We ran PBE0-D3(BJ) on the gas-phase reaction Ru(triaz)3 → Ru(triaz)2 + triaz (triaz: 1,3-diisopropyltriazenido) and found that its r(Ru-N), leaving ligand, reactant geometry is 2.051 Å, its Wiberg-Mayer bond order to the leaving group (total) is 1.06, its Q_Bader(L), L = leaving ligand, reactant geometry is -0.47 e and its electronic bond dissociation energy without fragment relaxation is 465 kJ mol⁻¹.